At the r2SCAN+rVV10 level, BaB2Se4 (Cccm) shows a mass density of 4.63 g/cc, an energy relative to competing phases of 16 meV per atom and a cohesive energy of the solid of 4.51 eV/atom.

At the r²SCAN level, Cu2InGaTe4 (I-4) shows a mass density of 5.92 g/cc, an energy relative to competing phases of 4 meV per atom and a cohesive energy of the solid of 3.11 eV/atom.

According to r2SCAN+U, BaFeTeO6 (P312) has a mass density of 5.14 g/cc and an energy relative to competing phases of 13 meV per atom.

At the r²SCAN level, Mn5Al2B2 (Cmce) shows a mass density of 5.67 g/cc, an energy relative to competing phases of 108 meV per atom, a cohesive energy of the solid of 4.22 eV/atom and a total DOS at the Fermi energy of 0.38 per eV per atom.

According to r2SCAN+U, MgNi4O5(O2)2 (P2/c) has a mass density of 3.78 g/cc and an energy relative to competing phases of 225 meV per atom.

According to r²SCAN, α-lithium aluminium hydride has a mass density of 0.94 g/cc, an energy relative to competing phases of 28 meV per atom and a cohesive energy of the solid of 2.62 eV/atom. In the lab, LiAlH4 (P21/c) shows a density of 0.92 g/cm³ (monoclinic, 298 K) and a cohesive energy of 1472.7 kJ/mol (standard enthalpy of atomisation at 298 K).

At the r²SCAN level, Ba2V3O9 (P21) shows a mass density of 4.54 g/cc, an energy relative to competing phases of 3 meV per atom and a cohesive energy of the solid of 6.08 eV/atom.

According to r2SCAN+U, Ba6Ni5O15 (R32) has a mass density of 6.21 g/cc and an energy relative to competing phases of -4 meV per atom.

According to r2SCAN+U+rVV10, Cu3MgV4O14 (P1) has a mass density of 3.70 g/cc and an energy relative to competing phases of 18 meV per atom.

At the r²SCAN level, PuTl7 (Fm-3m) shows a mass density of 12.10 g/cc, an energy relative to competing phases of 24 meV per atom, a cohesive energy of the solid of 2.31 eV/atom and a total DOS at the Fermi energy of 0.84 per eV per atom.

According to r²SCAN, CrMn3 (Cm) has a mass density of 6.11 g/cc, a cohesive energy of the solid of 3.13 eV/atom and a total DOS at the Fermi energy of 0.56 per eV per atom.

At the r²SCAN level, Sr3Ni3Ga4 (C2/m) shows a mass density of 5.34 g/cc, an energy relative to competing phases of 186 meV per atom, a cohesive energy of the solid of 3.35 eV/atom and a total DOS at the Fermi energy of 0.60 per eV per atom.

At the r2SCAN+rVV10 level, CaHgSn2As4 (I-4) shows a mass density of 5.42 g/cc, an energy relative to competing phases of 124 meV per atom and a cohesive energy of the solid of 3.04 eV/atom.

At the r2SCAN+U level, Ba2VO4 (P21/c) shows a mass density of 5.33 g/cc and an energy relative to competing phases of -8 meV per atom.

According to r²SCAN, LiCuIn2S4 (I-4) has a mass density of 4.06 g/cc, an energy relative to competing phases of 4 meV per atom and a cohesive energy of the solid of 3.64 eV/atom.

According to r²SCAN, Ti3Ir3Al2 (R3m) has a mass density of 11.03 g/cc, an energy relative to competing phases of 19 meV per atom and a cohesive energy of the solid of 6.29 eV/atom.

According to r²SCAN, Fe6GaAl5 (Cmmm) has a mass density of 5.84 g/cc, an energy relative to competing phases of -4 meV per atom, a cohesive energy of the solid of 4.30 eV/atom and a total DOS at the Fermi energy of 0.22 per eV per atom.

According to r²SCAN, Cu17In2 (R-3m) has a mass density of 8.85 g/cc, an energy relative to competing phases of 82 meV per atom, a cohesive energy of the solid of 3.67 eV/atom and a total DOS at the Fermi energy of 0.32 per eV per atom.

At the r²SCAN level, silver(I,III) oxide (P42/mmc) shows a mass density of 7.08 g/cc, an energy relative to competing phases of -32 meV per atom, a cohesive energy of the solid of 3.01 eV/atom and a total DOS at the Fermi energy of 0.42 per eV per atom. In the lab, AgO (P21/c) shows a density of 7.5 g/cm³ (298 K).

According to r²SCAN, TbCrB4 (Pbam) has a mass density of 7.11 g/cc, an energy relative to competing phases of -111 meV per atom and a total DOS at the Fermi energy of 0.04 per eV per atom.

At the r2SCAN+U level, BiGaO3 (Pnma) (spin polarisation off) shows a mass density of 9.30 g/cc.

At the r2SCAN+U level, RaCaFe4O7 (Cc) shows a mass density of 5.38 g/cc and an energy relative to competing phases of 17 meV per atom.

According to r²SCAN, Nb14S5 (Pnma) has a mass density of 7.76 g/cc, an energy relative to competing phases of -10 meV per atom, a cohesive energy of the solid of 6.17 eV/atom and a total DOS at the Fermi energy of 0.50 per eV per atom.

At the r²SCAN level, K2Zr(BO3)2 (R-3m) shows a mass density of 3.37 g/cc, an energy relative to competing phases of -33 meV per atom and a cohesive energy of the solid of 6.19 eV/atom.